Calculated properties

compound	symmetry	system	functional	remark	result
defect chalcopyrite CdAl2Te4	I-4	-	DFT-PBEsol	-	mean atomic volume 31.6 Å³ per atom
B20 NiSi	P213	(001) surface, 4.5 Å film	DFT-PBE	doubtful: it includes the strain energy of another functional's geometry	E_surf 0.90 J m⁻²
rhombohedral Sr₆Li₂SbAsO₁₂	R3̄, #148	-	PBEsol+D3	-	effective mass of electrons 0.43 m_0
Ni2PI	Pmn21	(100) surface, 5.2 Å film	DFT-PBE	-	average nearest-neighbour interatomic distance 2.278 Å; vertical distance between the film's topmost and bottommost nuclei 5.224 Å; shortest interatomic distance 2.185 Å
rhombohedral Zr₂Hf₂N₃	R3m, #160	neutral nitrogen vacancy (next to 6 Zr), biaxial ε_∥ = -0.8%, (0001) plane in the ordered lattice's basis, cell size 28 atoms	DFT-PBE	-	mean outward relaxation of the nearest neighbours around the defect 0.034 Å; maximum change in position of a host atom 0.066 Å
triclinic InAlSc₆Y₂N₁₀	P1, #1	-	DFT-PBEsol	-	calculated bandgap 0.42 eV
trigonal ZrHfS₂Se₂	P3̄m1, #164	-	DFT-HSE06	-	calculated largest gap near E_F 0.889 eV; calculated E_LUMO − E_HOMO 0.889 eV
L12 Au₃Pd	Pm3̄m, #221	-	DFT-r2SCAN	-	mean atomic volume 16.8 Å³ per atom